At the r²SCAN+rVV10 level, 3 Sn atoms clustered on an α-cristobalite SiO2(101) surface having 4.9 single surface hydroxyls (one OH per Si) per nm² (lowest-energy non-flat-lying structure) (remark: may include a change of the surface itself) shows a minimum intra-cluster Sn-Sn bond length of 2.66 Å, a distance to the nearest surface H atom of 2.84 Å, a Σq_Bader over the cluster atoms of 0.10 e, a Σm_Hirshfeld over the cluster atoms (spin only) of 0.1 μB and an adhesion energy relative to the free cluster frozen in its supported geometry (positive = bound) of 0.55 eV. At the r²SCAN+rVV10 level, a supported Sn_6 cluster on a graphene sheet (most stable of the structures adsorbed flat) shows a minimum intra-cluster Sn-Sn bond length of 2.72 Å, a distance to the nearest surface C atom of 3.59 Å, a Σq_Bader over the cluster atoms of 0.11 e, a Σm_Hirshfeld over the cluster atoms (spin only) of 0.0 μB and an adhesion energy relative to the free cluster frozen in its supported geometry (positive = bound) of 0.95 eV.